compound  space group  case  method  result  lab value
NbPt₃S₈  No. 12  -  r2SCAN+rVV10  DOS near E_F (about ±0.4 eV) 0.250 states/eV per atom  -
ZnSiO3  R32  -  SevenNet-l3i5 (machine-learned potential)  formation energy from the elements -2.0 eV per atom  ZnSiO3 (phase not stated): formation enthalpy = -1260 kJ/mol (298 K)
Y9Al3SO2  P-3m1  -0.75% uniaxial strain along [0001]  HISS  DOS near E_F (about ±0.4 eV) 0.564 states/eV per atom  -
ZrNb₄  No. 12  -  PET-OMAD-S (machine-learned potential)  volume per atom 18 Å3/atom  -
Mg₄IrNiIn₂  No. 187  -  DFT-PBEsol  K_0 82 GPa  -
Rb₂MnBr₄  No. 69  +2% uniaxial strain along [001], other dimensions held  optPBE-vdW  calculated bandgap 2.1 eV  -
CdLa2MnO6  R3  R3 order with 57% unlike pairs  DFT-PBEsol  formation energy from the elements -2.5 eV per atom  -
Ti₃Ni₂Ga₃  No. 189  -  rev-vdW-DF2  DOS near E_F (about ±0.2 eV) 0.809 states/eV per atom  -
SnSiO₄  No. 65  -  B1WC  calculated bandgap 4.0 eV  -
Sr₄CrFeO₆  No. 12  +1.6% uniaxial strain along [001]  DFT-PBEsol  largest atomic spin magnetic moment 2.205 Bohr magnetons  -
Cu4STe3  P4mm  -  TM  calculated bandgap 0.0 eV  -
GeIn4STe6  P-3m1  -  r2SCAN+rVV10  DOS near E_F (about ±0.4 eV) 0.246 states/eV per atom  -